DFT results

crystal & system & theory & remark & result \\
\hline
CuAlP₂S₆ (monolayer, CuInP₂S₆-type) & upward dipole, relaxed starting from a polar structure & r2SCAN+rVV10 & another form is lower than the polar one & lattice constant 5.947 Å \\
parallel bilayer of GaSe-type AlSe on HfSe2 sliding from AbC AbbA to AbC BccB stacking & stacking written from the bottom layer up, anion sites capitalized, lattice mismatch fully accommodated by strain & optB86b-vdW & not checked against measurements & lattice constant 3.740 Å; change in the electrostatic potential step (vacuum above minus below) -71.1 mV; switchable 2D polarization (half the magnitude of the change in the vertical dipole per area) 0.315 pC/m \\
a bilayer of ZrSSe (S-Zr-Se from the bottom) on ZrSSe (Se-Zr-S from the bottom) sliding from AcB CbA to AcB AcB stacking & sites lettered from the bottom, anions in capitals & r2SCAN+rVV10 & not checked against measurements & lattice constant (fixed at the lone layer's) 3.733 Å; magnitude of the electrostatic potential step across a lone ZrSSe layer on this lattice 0.072 V; interlayer binding energy (in AcB AcB stacking) 16.78 meV/Å²; sliding barrier (out of AcB AcB stacking) 25.17 meV per unit cell; sliding barrier per area (out of AcB AcB stacking) 2.086 meV/Å²; sliding barrier (out of AcB CbA stacking) 4.27 meV per unit cell \\
bilayer of GaSe-type GaInS2 (S-In-Ga-S from the bottom) on HfSe2 sliding from AbC AccA to AbC BaaB stacking & stacking written from the bottom layer up, anion sites capitalized, lattice mismatch fully accommodated by strain & DFT-LDA & not checked against measurements & lattice constant 3.667 Å; change in the electrostatic potential step (vacuum above minus below) -92.3 mV; switchable 2D polarization (half the magnitude of the change in the vertical dipole per area) 0.408 pC/m; sliding barrier (out of AbC AccA stacking) 25.29 meV per unit cell; sliding barrier per area (out of AbC AccA stacking) 2.172 meV/Å²; sliding barrier (out of AbC BaaB stacking) 5.21 meV per unit cell \\
parallel bilayer CdI₂, AbC AbC → AbC BcA sliding & stacking order: bottom → top, anions: uppercase & rev-vdW-DF2 & not checked against measurements & lattice constant (fixed at the lone layer's) 4.244 Å \\
a bilayer of GaSe-type Ga2SSe (S-Ga-Ga-Se from the bottom) on ZrS2 sliding from AbC AbbA to AbC BccB stacking & sites lettered from the bottom, anions in capitals, strained to a common lattice & DFT-LDA & not checked against measurements & lattice constant 3.614 Å; change in the electrostatic potential step (vacuum above minus below) -15.2 mV; switchable 2D polarization (half the magnitude of the change in the vertical dipole per area) 0.067 pC/m; sliding barrier (out of AbC AbbA stacking) 29.64 meV per unit cell; sliding barrier per area (out of AbC AbbA stacking) 2.621 meV/Å²; sliding barrier (out of AbC BccB stacking) 4.48 meV per unit cell \\
a bilayer of α-In2Se3-type In2Te3 (fourfold side down) on α-In2Se3-type In2Te3 (fourfold side up) sliding from AcBbA BcCaB to AcBbA CaAbC stacking & sites lettered from the bottom, anions in capitals & DFT-LDA & not checked against measurements; a layer's own planes slip at some shifts, so it may keep its form only by symmetry & lattice constant (fixed at the lone layer's) 4.264 Å; change in the electrostatic potential step (vacuum above minus below) 103.7 mV; switchable 2D polarization (half the magnitude of the change in the vertical dipole per area) 0.459 pC/m; peak interlayer shear stress 384 MPa \\
AbA–BcB–CaC–BcB–AbA–BcB-stacked 6-layer WSe₂ slab & stacking order: bottom → top, anions: uppercase & r2SCAN+rVV10 & - & lattice constant (fixed at the lone layer's) 3.303 Å; electrostatic potential step (vacuum above minus below) -49.1 mV; out-of-plane 2D polarization (positive upward) -0.435 pC/m \\
SnS₂-supported HfSSe layer (S-Hf-Se bottom to top) under the AbC AbC → AbC BcA sliding transition & stacking written from the bottom layer up, anion sites capitalized, lattice mismatch fully accommodated by strain & optB86b-vdW & not checked against measurements & lattice constant 3.669 Å; change in the electrostatic potential step (vacuum above minus below) 10.4 mV; switchable 2D polarization (half the magnitude of the change in the vertical dipole per area) 0.046 pC/m \\
bilayer of H-MoSTe (S-Mo-Te from the bottom) on H-MoSTe (Te-Mo-S from the bottom) sliding from AbA BcB to AbA CaC stacking & stacking order: bottom → top, anions: uppercase & optB86b-vdW & not checked against measurements & lattice constant (fixed at the lone layer's) 3.339 Å; change in the electrostatic potential step (vacuum above minus below) 173.1 mV; switchable 2D polarization (half the magnitude of the change in the vertical dipole per area) 0.766 pC/m; 2D elastic constant C11 of one layer 112.0 N/m; 2D elastic constant C12 of one layer 23.7 N/m \\
GaSe-type InS in a parallel bilayer, interlayer slip from the AbbA BccB to the AbbA CaaC stacking & stacking order: bottom → top, anions: uppercase & r2SCAN+rVV10 & - & lattice constant (fixed at the lone layer's) 3.856 Å \\
6-layer WS₂ in AbA CaC BcB CaC AbA BcB stacking & stacking order: bottom → top, anions: uppercase & r2SCAN+rVV10 & - & lattice constant (fixed at the lone layer's) 3.173 Å; electrostatic potential step (vacuum above minus below) -55.2 mV; out-of-plane 2D polarization (positive upward) -0.489 pC/m \\
bilayer of WSiGeN4 (N-Ge-N-W-N-Si-N from the bottom) on WSi2N4 sliding from AbBcBbA BcCaCcB to AbBcBbA CaAbAaC stacking & stacking written from the bottom layer up, anion sites capitalized, lattice mismatch fully accommodated by strain & DFT-LDA & not checked against measurements & lattice constant 2.908 Å; change in the electrostatic potential step (vacuum above minus below) -236.3 mV; switchable 2D polarization (half the magnitude of the change in the vertical dipole per area) 1.046 pC/m; sliding barrier (out of AbBcBbA BcCaCcB stacking) 13.90 meV per unit cell; sliding barrier per area (out of AbBcBbA BcCaCcB stacking) 1.898 meV/Å²; sliding barrier (out of AbBcBbA CaAbAaC stacking) 8.26 meV per unit cell \\
a parallel bilayer of GaSe-type GaTe sliding from AbbA BccB to AbbA CaaC stacking & sites lettered from the bottom, anions in capitals & optB86b-vdW & not checked against measurements & lattice constant (fixed at the lone layer's) 4.083 Å; change in the electrostatic potential step (vacuum above minus below) 100.6 mV; switchable 2D polarization (half the magnitude of the change in the vertical dipole per area) 0.445 pC/m; 2D elastic constant C11 of one layer 60.2 N/m; 2D elastic constant C12 of one layer 13.4 N/m \\
SnSe₂-supported SnSSe layer (S-Sn-Se bottom to top) under the AbC AbC → AbC BcA sliding transition & stacking written from the bottom layer up, anion sites capitalized, lattice mismatch fully accommodated by strain & optB86b-vdW & not checked against measurements & lattice constant 3.789 Å; change in the electrostatic potential step (vacuum above minus below) 102.8 mV; switchable 2D polarization (half the magnitude of the change in the vertical dipole per area) 0.455 pC/m \\
monolayer MgCl₂ on monolayer SnS₂ (parallel, AbC AbC → AbC BcA sliding) & stacking written from the bottom layer up, anion sites capitalized, lattice mismatch fully accommodated by strain & rev-vdW-DF2 & not checked against measurements & lattice constant 3.660 Å; change in the electrostatic potential step (vacuum above minus below) -26.7 mV; switchable 2D polarization (half the magnitude of the change in the vertical dipole per area) 0.118 pC/m; peak interlayer shear stress (out of AbC AbC stacking) 241 MPa \\